When the aluminum-fluorine pair (Al_{Ga}–F_{N}) in hexagonal GaN (charge +1, spin 1/2, about Cs symmetry, nucleus: Ga with 3 N at 1.89 to 1.91 Å, 3.4 Å from the atom with the most spin, mean of 2 alike) is calculated with DD-PBE0 on HSE06 geometries (remark: this charge is never the stable one), the quadrupole coupling eQVzz/h of ⁶⁹Ga is 80.0 MHz and the net spin on the atom (in its Voronoi cell) is 0.059 electrons.

When lithium on the gallium site (Li_{Ga}) in monoclinic Ga2O3 (charge 0, spin 1, on the Ga site with 4 O at a mean 1.84 Å, about C1 symmetry, nucleus: Ga with 6 O at 1.92 to 2.08 Å, 4.41 Å from the atom with the most spin) is calculated with DFT-HSE06, the quadrupole coupling eQVzz/h of ⁶⁹Ga is -9.70 MHz, the field-gradient asymmetry η is 0.87, the net spin on the atom (in its Voronoi cell) is -0.006 electrons, the net s spin on the atom (in its PAW sphere) is -0.003 electrons and the net p spin on the atom (in its PAW sphere) is -0.006 electrons.